crystal & symmetry & case & functional & near-Fermi-level density of states (DOS, window half-width ≈ 0.4 eV) [states/eV per atom] \\
\hline
trigonal Hf$_{6}$NO & P-31c & Zr-for-Hf substitution (ZrHf), 2.78% Zr & r²SCAN+rVV10 & 0.485 \\
triclinic Ba$_{3}$MgAg$_{3}$ & P-1 & neutral Ba-site vacancy (VBa) (7-fold site), 28-atom cell & SG4 & 0.687 \\
monoclinic Sr$_{2}$IrGa$_{2}$ & C2/m & neutral interstitial Ga (Ga$_\text{i}$), 30-atom cell & HSE12s & 0.530 \\
cubic AuNi$_{5}$Se$_{8}$ & F-43m & neutral Se-site vacancy (VSe) (next to 1 Au and 3 Ni), 28-atom cell & DFT-PBEsol & 0.602 \\